Computed values

orthorhombic ScAsO4 (space group Cmmm, no. 65) by DFT-HSE06 → computed bandgap energy 2.70 eV
La6Al2O (space group Fm-3m), -0.75% uniaxial strain along [110] by WC → computed bandgap energy 0.00 eV
tetragonal LaPdZnPb2 (space group I-4m2, no. 119) by WC → computed bandgap energy 0.00 eV
monoclinic HfZr2TiO8 (space group Pm, no. 6), +2% biaxial strain in the (001) plane by DFT-r2SCAN → computed bandgap energy 3.76 eV
orthorhombic Ca5SSe4 (space group Immm, no. 71) by DFT (LDA) → computed bandgap energy 1.91 eV
orthorhombic KNa2ZnH5 (space group Immm, no. 71), -1% biaxial strain in the (001) plane by WC → computed bandgap energy 0.81 eV
trigonal Cd2SnS3 (space group P-3m1, no. 164), on the lattice of Pb2SnS3 by DFT-HSE06 → computed bandgap energy 0.94 eV
Nb3IrPt2 (space group P4/mmm) by MS0 → computed bandgap energy 0.00 eV